First-principles data

Crystal & Space group & Method & Spin polarisation of a current along its best direction [%] & Largest altermagnetic splitting [eV] & Mean altermagnetic splitting [eV] & Lead of the best altermagnetic order over the best other [meV per magnetic atom] \\
\hline
vanadium molybdenum bromide VMoBr6 & P4_2/m, tetragonal & r²SCAN+U+rVV10 & 0.0 & 0.00 & 0.000 & -1.8 \\